Simulation summary

DFT-r2SCAN predicts that lithium thallium gallium fluoride (LiTl<sub>2</sub>GaF<sub>6</sub>) [P-3m1] (remark: doubtful) has a hole mass (harmonic mean over directions) of 1.673 m_e.

DFT (LDA) predicts that Hg1 Li2 S3 Sn1 Te1 [Cm] has a hole mass (harmonic mean over directions) of 0.722 m_e.

GAM predicts that Ca2 O2 S2 Sn1 [Pbam] has a hole mass (harmonic mean over directions) of 1.335 m_e.

HISS predicts that Mg3 Se2 Te1 [Cc] (remark: doubtful) has a hole mass (harmonic mean over directions) of 0.884 m_e.

DFT-r2SCAN gives ordered In<sub>0.6</sub>Al<sub>0.2</sub>Ga<sub>0.2</sub>P<sub>0.2</sub>As<sub>0.8</sub> [C2] a hole mass (harmonic mean over directions) of 0.132 m_e and an energy of mixing from In3Al2PAs4 and In3Ga2PAs4 in the Imm2 structure of 0.962 meV/atom.

Measurements on Ta2O5 (phase not stated) find a shear modulus of 58 GPa (effective C44 of textured sputtered film, surface acoustic waves), a Young's modulus of 119 GPa (film, e-beam deposited on Co-Cr substrate), a Poisson's ratio of 0.23 (deposited film), a longitudinal speed of sound of 4.8 km/s (textured sputtered film, surface acoustic waves) and a transverse speed of sound of 2.6 km/s (textured polycrystalline sputtered film). DFT-PBEsol predicts that ditantalum pentoxide [C2/m] has a hole mass (harmonic mean over directions) of 1.252 m_e, a shear modulus (Hill average) of 24.42 GPa, a Young's modulus (Hill average) of 65.30 GPa, a Poisson's ratio (Hill average) of 0.337, a longitudinal speed of sound in a polycrystal of 4.122 km/s and a transverse speed of sound in a polycrystal of 2.043 km/s.

r2SCAN+rVV10 gives copper nickel vanadium oxide (CuNiV<sub>2</sub>O<sub>7</sub>) [Cc] (remark: doubtful) a hole mass (harmonic mean over directions) of 2.043 m_e.

DFT-PBEsol gives ordered GaP<sub>0.2</sub>As<sub>0.8</sub> [I-4m2] a hole mass (harmonic mean over directions) of 0.098 m_e, a shear modulus (Hill average) of 45.04 GPa, a Young's modulus (Hill average) of 111.9 GPa, an elastic constant C11 of 140.3 GPa and an elastic constant C12 of 25.09 GPa.

r2SCAN+D3(BJ) gives In2 S2 Se1 [R-3m] a hole mass (harmonic mean over directions) of 0.725 m_e.

PBEsol+U gives Fe2 Hf4 Pd1 Pt1 Sb4 [I-4] a hole mass (harmonic mean over directions) of 1.144 m_e.

DFT-PBEsol gives As1 In2 S6 Sb1 Se2 [P1] (remark: doubtful) a hole mass (harmonic mean over directions) of 1.094 m_e.

DFT-PBEsol gives ordered Y<sub>3</sub>GaSe<sub>0.5</sub>S<sub>5.5</sub> [Cm] (remark: doubtful) a hole mass (harmonic mean over directions) of 0.535 m_e.

r2SCAN+rVV10 predicts that strontium indium aluminum telluride (SrInAlTe<sub>4</sub>) [P4/nbm] has a hole mass (harmonic mean over directions) of 0.582 m_e.

DFT-HSE06 predicts that ordered HMg<sub>0.5</sub>Hg<sub>0.5</sub>OF [Pm] has a hole mass (harmonic mean over directions) of 2.104 m_e.

DFT-HSE06 predicts that Ga1 O3 Si1 [P-31m] (remark: doubtful) has a hole mass (harmonic mean over directions) of 1.052 m_e.

HISS predicts that ScSeCl [Pmmn] (remark: doubtful) has a hole mass (harmonic mean over directions) of 0.557 m_e.